Computed values

monoclinic AgZnPdF6 [C2/c, No. 15], at 300 K | DFT-r2SCAN | lattice thermal conductivity along the a axis: 1.6 W/mK | lattice thermal conductivity along [010]: 1.8 W/mK | lattice thermal conductivity along [001]: 0.89 W/mK